| formula | space group | system | functional | remark | result | experiment |
|---|---|---|---|---|---|---|
| monoclinic benzene (C6H6) | - | - | LDA | - | theoretical band gap 3.99 eV | - |
| Sn2HfSSe5 | P3m1 | +1.5% uniaxial strain along [1-100], other dimensions held | PET-OMat-S+D3(BJ) (machine-learned potential) | - | ΔE vs. the undeformed cell 1.957 meV atom⁻¹; uniaxial stress (tension positive) 1.675 GPa | - |
| Pd4B | R-3m | - | LDA | - | electronic DOS in a window of about ±0.2 eV centered on the Fermi energy 0.569 states/eV per atom | - |
| C4H8N2O2Se | P-1 | - | rVV10 | - | average volume per atom 9.6 A^3/atom | - |
| CrPt6Cu | Fm-3m | - | GGA-PBEsol | - | average volume per atom 14.2 A^3/atom | - |
| NiScLiSi | F-43m | - | HSE06 | - | Poisson's ratio (Hill) 0.214; longitudinal wave velocity of the polycrystalline aggregate 7.215 km/s; shear sound speed (polycrystalline) 4.350 km/s; θD from the mean sound velocity 607.8 K | - |
| SnNaH | P21/m | - | r²SCAN | - | average volume per atom 21.5 A^3/atom | - |
| CdNaF3 | R3c | - | r²SCAN | - | median photon energy of the optical transitions 12.83 eV | - |
| LaAlO3 (lanthanum aluminium oxide) | Pm-3m | on the lattice of LaGaO3 | r²SCAN | - | E_onset (α = 10 μm⁻¹) 4.816 eV; optical reflectance for 589 nm light 13.18 %; refractive index at 589 nm 2.140; Im(ñ) at 589 nm 0.000; refractive index at 193 nm 2.471; Im(ñ) at 193 nm 0.514 | unstrained LaAlO3 (R-3c): refractive index = 2 (single crystal, at 611 nm) |
| Ga2PbNi2 | P63/mmc | on the lattice of Pt2PbGa2 | r²SCAN | - | electronic DOS in a window of about ±0.2 eV centered on the Fermi energy 0.484 states/eV per atom; Voigt–Reuss–Hill shear modulus 24.48 GPa; modulus of elasticity (Hill average) 60.40 GPa; elastic stiffness c11 65.01 GPa; elastic stiffness c12 29.27 GPa; elastic stiffness c13 23.24 GPa | - |
| monoclinic Cu2SiS3 | Cc | -1.5% biaxial strain in the (001) plane | GGA-PBEsol | - | harmonic average of the effective mass of holes over crystal directions 0.523 m0; ΔE vs. the undeformed cell 4.438 meV atom⁻¹; avg. in-plane stress (+ = tension) -2.802 GPa | - |
| Ni3PtLa2 | R-3m | on the lattice of Ca2PtNi3 | r²SCAN | - | elastic stiffness c33 242.1 GPa; elastic stiffness c44 49.81 GPa; Poisson's ratio (Hill) 0.360; longitudinal wave velocity of the polycrystalline aggregate 4.657 km/s; shear sound speed (polycrystalline) 2.176 km/s; θD from the mean sound velocity 290.0 K | - |
| Ti6GaSi | P-6m2 | - | LDA | - | optical reflectance for 589 nm light 58.72 %; refractive index at 589 nm 3.542; Im(ñ) at 589 nm 3.701; refractive index at 193 nm 1.808; Im(ñ) at 193 nm 2.401 | - |
| MoFe | P4/nmm | - | r²SCAN | not the ground state | average volume per atom 13.8 A^3/atom | - |
| S | P3221 | +3% biaxial strain in the (11-20) plane | HSE06+D3 | doubtful | electron band mass 0.82 m0 | - |
| ordered Cs0.5K1.5S | I-42d | - | r²SCAN | - | enthalpy of formation -1.23 eV atom⁻¹ | - |